Formula & Symmetry & Functional & Remark & net spin moment [μ_B/atom] \\
\hline
PbV2O7 & #167 & r2SCAN+U & - & 0.00 \\
K7Mo3O13 & P-1 & r2SCAN+U & the magnetic order is undecided & 0.04 \\
CuHf4S8 & #51 & r2SCAN & - & 0.00 \\
Ga2MoO6 & #60 & r2SCAN+rVV10 & - & 0.00 \\